First-principles data

Compound  System  Method  Remark  +2/0 trap level above the valence band edge of amorphous In2O3 [eV]
near-interface oxygen vacancy in a-HfO2/a-In2O3  interface 1, depth 6.5 Å into a-In2O3, 4 indium neighbors  HISS  one site in one model; one charge is only metastable; the glass itself may hold the carrier; a lower structure may be missing; the same calculation in HSE06 missed its lab check  3.21